Simulation summary

PBEsol predicts that neutral B$_{\mathrm{i}}$ in Hf$_5$Te$_8$ (No. 12) (26-atom host supercell) has a density of states within about 0.4 eV of the Fermi level of 0.455 states/eV per atom.
PBEsol predicts that Ru$_{\mathrm{Rh}}$ in AuLa$_5$Rh$_2$ (No. 69) (1 of 8 replaced) has a density of states within about 0.4 eV of the Fermi level of 1.071 states/eV per atom.